Computed values

1. Hg3STe2 in P3m1, +1.5% uniaxial strain along [0001]: LDA E_strained − E_unstrained 1.280 meV per atom, applied uniaxial stress (σ > 0 for tension) 0.916 GPa